DFT results

r2SCAN gives an O atom (neighbours Ga at 1.87 Å (which has 4 O), In at 2.21 Å (5 O), In at 2.34 Å (5 O), In at 2.52 Å (6 O); 2.53 Å from the defect) at an O vacancy holding one H (charge +1; as H on metal; the missing O was bonded to 2 In, 1 Ga and 1 Zn; nearest metals Zn at 2.0 Å, In at 2.1 Å, Ga at 2.3 Å, In at 2.5 Å and Zn at 3.2 Å) in amorphous InGaZnO_x (In/Ga/Zn molar ratio 3/1/2) (remark: such values missed their lab check; a learned potential made the glass) a quadrupole coupling C_Q of ¹⁷O of -2.32 MHz and a field-gradient asymmetry η of 0.54.

rev-vdW-DF2 gives the dissociation step AlH2(N(CH3)3)(ad) → AlH2(ad) + N(CH3)3(ad) on the Al-terminated RuAl(100) slab (remark: this method puts whole depositions too far uphill) a reaction energy (each species adsorbed separately) of -0.20 eV.

LAK ΔSCF on r2SCAN geometries gives a Ga atom (with a share of the trapped electrons; neighbours O at 1.88, 1.89 and 1.90 Å; nearest metal Ga at 2.42 Å; 3.06 Å from the defect) at an O vacancy holding one H (charge -1; as H on metal; the missing O was bonded to 3 Ga; nearest metals Ga at 1.8 Å, Ga at 2.4 Å, Ga at 2.5 Å, Ga at 2.6 Å and Zn at 3.0 Å) in amorphous gallium zinc oxide with an atomic Ga:Zn ratio of 2:1 (remark: not checked against measurements; a learned potential made the glass; metals trap two of the electrons, and in HSE06 such forms are almost never as stable as charge +1; without the cell's charged background, about 0.2 eV higher per unit of positive charge) a core-level Ga 2p binding-energy shift (relative to its element's mean in the defect-free film) of -0.49 eV.

PBE0-D3(BJ)/SMD//B3LYP-D4 predicts that the Si-Ge bond-breaking step in wet etching of SiGe (modeled by the Si(GeH3)2(OH)-GeH3 cluster) by liquid water (associative reaction in pure water with 3 more waters included explicitly) (remark: this method missed its lab check; a lower path may exist; ωB97M-V's barriers for Ge and SiGe are far above those from measured etch rates) has a Gibbs energy barrier at 25 °C (largest rise from the reactants or any minimum reached first) of 89.6 kJ/mol and a log10 of the Eyring rate per bond in s⁻¹ (25 °C, in pure water) of -2.9.

transition-state theory on HSE06-D3(BJ)//r2SCAN+rVV10 predicts that the reaction Si2H6(g) → SiH3* + SiH3* (dissociative adsorption; SiH3 goes to the Ge atom and SiH3 to the Si atom) at the two atoms of one dimer (bare Ge and bare Si) on otherwise hydrogen-terminated Ge(001) 2x1 surface (2.56 nm² supercell) (remark: r2SCAN+rVV10 missed its lab check on barriers) has a log10 of the rate of crossing the barrier in s⁻¹ (from the gas at 1 Torr, per free site, 300 °C) of 1.2, a log10 of the rate of crossing the barrier in s⁻¹ (from the gas at 1 Torr, per free site, 400 °C) of 1.3, a log10 of the rate of crossing the barrier in s⁻¹ (from the gas at 1 Torr, per free site, 500 °C) of 1.4, a log10 of the rate constant of crossing the barrier in s⁻¹ (from the adsorbed state, 300 °C) of 6.2, a log10 of the rate constant of crossing the barrier in s⁻¹ (from the adsorbed state, 400 °C) of 7.1 and a log10 of the rate constant of crossing the barrier in s⁻¹ (from the adsorbed state, 500 °C) of 7.8.

RPBE predicts that Pt (Fm-3m, cubic) (pure shear stress on the (111) plane in the [11-2] direction) (remark: not checked against measurements; so low a stress is rough, and there may be a later peak; sensitive to the electronic smearing) has an engineering shear strain at the peak stress of 5.2 %.

PBEsol gives Sc,Ta:HfO2, orthorhombic Pbcn, 3.12% Sc + 3.12% Ta on cation sites (relaxed lattice parameters and positions (zero stress), one Hf30ScTaO64 SQS, no configurational averaging) (remark: not checked against measurements) an energy relative to the polar Pca21 phase of 56.2 meV per formula unit.

PBEsol ΔSCF on r2SCAN+rVV10 geometries predicts that a surface Ru atom (bonded to 9 Ru, and to 2 Si of the adsorbate; 0.1 Å above the adsorbate-free surface's top heavy atom) beside reacted Si2H6 (split into H2Si2 (on Ru) and 4 × H (on Ru)) on Ru(0001) (clean surface) (surface concentration Γ = 0.99 nm⁻²) (remark: its lab check passed, but had no case like this; other products may be lower) has a core-level Ru 3d5/2 binding energy (from the Fermi level, calibrated to one measured line) of 279.63 eV and a core-level Ru 3d5/2 binding-energy shift (relative to the substrate's own line) of -0.37 eV.